According to PBE+U, Ba2TiMnO6 [Fm-3m] (remark: not the ground state) has a magnetization M of 0.3 μ_B/atom.